Computed values

tetragonal ordered MgS0.25Se0.75 (space group No. 121)
functional: HSE06
volume per atom: 25.3 Å3/atom

monoclinic V2CoIrNi2Si6 (space group No. 7), superlattice period 2 + 2
functional: GGA-PBEsol
volume per atom: 13.6 Å3/atom

tetragonal CeIrSi (space group No. 109)
functional: r2SCAN+rVV10
remark: doubtful: it includes the strain energy of another functional's geometry
ΔEf: -0.99 eV/atom

orthorhombic ordered TaSi0.5Ge1.5 (space group No. 38)
functional: WC
average DOS within approximately ±0.4 eV of the Fermi level: 0.285 states/eV per atom

monoclinic HfZrTi2Ge2 (space group No. 11), superlattice period 2 + 2
functional: PET-OMAD-S (machine-learned potential)
volume per atom: 17.5 Å3/atom

triclinic InHS (space group No. 2)
functional: rev-vdW-DF2
volume per atom: 22.8 Å3/atom

tetragonal Ta6AgAu (space group No. 123), superlattice period 2 + 2
functional: r²SCAN
ΔEf: 0.09 eV/atom

tetragonal LaFePdSb2 (space group No. 129)
functional: LAK
average DOS within approximately ±0.4 eV of the Fermi level: 0.759 states/eV per atom

monoclinic Ag4Si2TeSSe4 (space group No. 8), superlattice period 1 + 1
functional: LAK
directionally averaged hole effective mass (harmonic mean): 0.773 mₑ
median optical transition energy: 5.129 eV

orthorhombic InGaBiAs (space group No. 25), superlattice period 3 + 3
functional: HSE06
remark: doubtful: it includes the strain energy of another functional's geometry
ΔEf: -0.17 eV/atom

cubic CrFeSi2 (space group No. 225)
functional: GGA-PBEsol
ΔEf: -0.34 eV/atom

hexagonal ordered Pd2Te0.5S0.5 (space group No. 187), superlattice period 1 + 1
functional: optPBE-vdW
calculated VBM–CBM gap: 0.00 eV

tetragonal ordered PdAl0.5Ga0.5 (space group No. 123), superlattice period 3 + 3
functional: r²SCAN
ρ_calc: 8.935 g/cm^3
⟨dNN⟩: 2.646 angstrom
a-axis length: 3.044 angstrom
c-axis lattice parameter: 18.63 angstrom
average distance from Al to its 8 nearest neighbors: 2.639 angstrom
average distance from Ga to its 8 nearest neighbors: 2.669 angstrom

monoclinic YBiO4 (space group No. 15)
functional: HSE06
ρ_calc: 7.660 g/cm^3
⟨dNN⟩: 2.061 angstrom
a-axis length: 7.269 angstrom
unit-cell edge length b: 11.13 angstrom
c-axis lattice parameter: 5.227 angstrom
cell angle beta (conventional cell): 132.1 deg

InHSe (space group P-1)
functional: rev-vdW-DF2
volume per atom: 25.3 Å3/atom

tetragonal Ca2Sn2AsP (space group No. 99)
functional: PET-OMAD-S (machine-learned potential)
ΔEf: -0.76 eV/atom

trigonal ordered Mg0.5Zn0.5S (space group No. 156), superlattice period 2 + 2
functional: HISS
directionally averaged hole effective mass (harmonic mean): 0.592 mₑ
Hill shear modulus: 27.35 GPa
VRH Young's modulus: 72.63 GPa
ν_VRH: 0.328
longitudinal sound velocity vl (polycrystalline): 5.931 km/s
transverse wave speed cT in a polycrystalline solid: 3.001 km/s

rhombohedral Nb2Cd3Ir3 (space group No. 166), superlattice period 2 + 2
functional: PET-OMat-S (machine-learned potential)
volume per atom: 17.4 Å3/atom

tetragonal LaAuCuGaSn (space group No. 129), superlattice period 1 + 1
functional: WC
average DOS within approximately ±0.4 eV of the Fermi level: 0.489 states/eV per atom

monoclinic CuPtAl3 (space group No. 10), superlattice period 1 + 1
functional: GGA-PBEsol
ΔEf: -0.60 eV/atom

rhombohedral GeZrO3 (space group No. 160)
functional: HSE06
calculated VBM–CBM gap: 4.72 eV

3R-copper aluminum oxide
functional: HSE06
median optical transition energy: 6.993 eV

tetragonal LaRu2AsSi (space group No. 107)
functional: GGA-PBEsol
ΔEf: -0.88 eV/atom

rhombohedral Pd3Cu2 (space group No. 166)
functional: GGA-PBEsol
average DOS within approximately ±0.4 eV of the Fermi level: 0.929 states/eV per atom